Simulation summary

formula & case & method & remark & result \\
\hline
CHC on Ru/Si-terminated RuSi(110) (CsCl type) with 14.4 Si/nm² precoverage & periodic surface cell of 0.97 square nanometres & rev-vdW-DF2 & this method missed its lab check on clean surfaces; an adsorbed state may be short-lived & E$_f$ (vs. CH$_4$(g), H$_2$(g)) 3.07 eV; coverage-induced change in adsorption energy from the clean surface (positive if weaker) -0.17 eV \\
H_i point defect near the interface of a-HfO$_2$ on a-In$_3$GaZn$_2$O$_8$ & depth of 6.3 Å in amorphous In$_3$GaZn$_2$O$_8$ from interface 1, 1 O neighbor(s) in charge state +1, 2 In neighbor(s) in charge state -1, E$_F$ = E$_{VBM}$ of a-In$_3$GaZn$_2$O$_8$, referenced to molecular H$_2$ & HISS & one site in one model; its depth differs with its charge; not checked against measurements & E$_{form}$(q = +1) -3.52 eV \\
CH3O adsorbed on Ir(111) precovered with 2.9 CH2CHCH2 per nm² & 1.03 nm² cell & r2SCAN+rVV10//rev-vdW-DF2 & the same calculation in rev-vdW-DF2 missed its lab check on clean surfaces & formation energy E$_f$ with respect to gaseous CH$_4$, H$_2$O and H$_2$ 1.10 eV; coverage-induced change in adsorption energy from the clean surface (positive if weaker) 0.00 eV \\
O atom adsorbed on Rh(211) at a CO precoverage of 9.4 nm⁻² & periodic surface cell of 1.07 square nanometres & optB88-vdW//rev-vdW-DF2 & the same calculation in rev-vdW-DF2 missed its lab check on clean surfaces & E$_f$ (vs. H$_2$O(g), H$_2$(g)) 0.99 eV; coverage-induced change in adsorption energy from the clean surface (positive if weaker) 0.96 eV \\
atomic N adsorbed on Ru(0001) precovered with 2.9 tmm per nm² & 1.02 nm² cell, tmm: trimethylenemethane & rev-vdW-DF2 & this method missed its lab check on clean surfaces & E$_f$ (vs. NH$_3$(g), H$_2$(g)) -0.11 eV; coverage-induced change in adsorption energy from the clean surface (positive if weaker) 0.26 eV \\
O_i point defect near the interface of a-Al$_2$O$_3$ on a-In$_3$GaZn$_2$O$_8$ & 2.3 Å into the amorphous Al2O3 from interface 1, bonded to 2 O at charge +2, bonded to 1 Al + 1 In + 1 Zn at charge -2, Fermi level at the VBM of amorphous In3GaZn2O8, against O2 molecules & HISS & one site in one model; its depth differs with its charge; not checked against measurements & E$_{form}$(q = +1) -0.13 eV; E$_{form}$(q = -1) 3.68 eV; E$_{form}$(q = -2) 6.15 eV \\
a-In-Ga-Zn-O (In:Ga:Zn = 5:1:6) containing an Cl_i defect & at a site where it rests at charge -1 as a chloride ion, with Cl bonded to Zn at 2.42 Å, Ga at 2.63 Å, Zn at 2.79 Å, In at 2.84 Å, Fermi level at the conduction band minimum, against ½Cl2 & HSE06 (relaxed in HSE06) & a learned potential made the glass; not checked against measurements; one site in one model & E$_{form}$, charge state -1 -0.89 eV \\
missing O atom near the interface of an Al$_2$O$_3$ film on Si(001) & 1.0 Å into the amorphous Al2O3 from interface 2, the lower (001) face of Si against Al2O3, at a site bonded to 2 Al + 1 Si, Fermi level at the VBM of Si, against O2 molecules & r2SCAN meta-GGA & one site in one model; not checked against measurements & E$_{form}$(q = +1) 5.57 eV \\